DFT results

r²SCAN+rVV10 with HSE06 band edges predicts that the Se(i) defect in ScInSe2 in #160 (in the growth limit that most favours this defect) (remark: further charges may be stable) has a formation energy with Fermi level in mid gap of 1.40 eV.